Simulation summary

| Formula | Case | Theory | Remark | Result |
|---|---|---|---|---|
| near-interface Si dangling bond (back bonds: 2 Si, 1 O) in SiO₂ on Si(001) | 1.2 Å into the Si from interface 1, total charge 0, reaction: Si• + H2O → Si-OH + H | RPBE | one path at one site in one model; the released atom ends up bonded, not free; an end point may not be fully relaxed; more than one step, with one saddle converged; the path dips below its start; not checked against measurements | forward reaction barrier 0.49 eV |
| •Si≡Si3 defect near the Si₂N₂O/Si(001) interface | 1.0 Å into the Si from interface 2, total charge 0, reaction: Si-H + HF → Si-F + H2 | HISS | one path at one site in one model; the bonds that change differ from those named; not checked against measurements | forward reaction barrier 1.73 eV; back-reaction barrier, Eb,rev 2.26 eV; reaction energy -0.54 eV |
| SiO₂ on Si₀.₇₅Ge₀.₂₅(001) coherently strained to Si | Si dangling bond (backed by two Si and one Ge, a centre of the Pb family) near the interface, 0.9 Å into the Si0.75Ge0.25 from interface 1, total charge -1, reaction: Si-H → H in one of that atom's back bonds | HISS | one path at one site in one model; a carrier stays in the bands, so the reacting atoms have another charge; the same calculation in HSE06 missed its lab check | forward reaction barrier 1.96 eV; back-reaction barrier, Eb,rev 0.11 eV; reaction energy 1.84 eV |
| N vacancy near the interface of Si₃N₄ deposited on the polar faces of GaN | 3.9 Å into the GaN from interface 1, the Ga face, (0001), of GaN against Si3N4, total charge +1, reaction: the N vacancy + H2 → 2 H on its cations | r2SCAN | one path at one site in one model; not checked against measurements | forward reaction barrier 0.12 eV; back-reaction barrier, Eb,rev 2.15 eV; reaction energy -2.02 eV |